| compound | space group | functional | reflectance dip wavelength [nm] | minimum reflectance of the dip [%] |
|---|---|---|---|---|
| YZrRuIr | P4mm | r²SCAN | 470 | 40 |